Calculated properties

According to LDA, Lu$_6$Ga$_2$N in Fm$\bar{3}$m, No. 225 (remark: doubtful: it includes the strain energy of another functional's geometry) has a heat of formation of -0.68 eV per atom. At the PBEsol level, SrCu$_2$O$_2$ in I4$_1$/amd, No. 141 shows a heat of formation of -1.42 eV per atom. At the PBEsol level, Rb$_2$PbHfSe$_4$ in P$\bar{1}$, No. 2 (P-1 order) shows a heat of formation of -1.14 eV per atom. At the SevenNet-0 (machine-learned potential) level, Co3GaAl2 in I4/mmm (I4/mmm order with 67% unlike pairs) shows a heat of formation of -0.53 eV per atom. According to HSE06, TaWCo$_3$ in Cc, No. 9 (remark: doubtful: it includes the strain energy of another functional's geometry) has a heat of formation of 0.40 eV per atom. At the PBEsol level, Ba$_2$SrScO$_6$ in Fm$\bar{3}$m, No. 225 shows a heat of formation of -2.30 eV per atom. At the SCAN+rVV10 level, La$_5$Cd$_2$Sn in I4/mcm, No. 140 (remark: doubtful: it includes the strain energy of another functional's geometry) shows a heat of formation of -0.48 eV per atom. At the LDA level, TaVSi in P4/nmm (remark: doubtful: it includes the strain energy of another functional's geometry) shows a heat of formation of -0.59 eV per atom. At the HSE06 level, ZrPd$_2$Sb in P6$_3$/mmc, No. 194 shows a heat of formation of -0.89 eV per atom. At the r2SCAN level, CuAl$_3$As$_2$S$_2$ in P$\bar{4}$m2, No. 115 shows a heat of formation of -0.77 eV per atom. At the HSE06 level, mu-Nb$_6$Co$_7$ in R$\bar{3}$m, No. 166 shows a heat of formation of -0.08 eV per atom. According to PET-OMat-S (machine-learned potential), KCoSe2 in C2/c (remark: not the ground state) has a heat of formation of -0.60 eV per atom.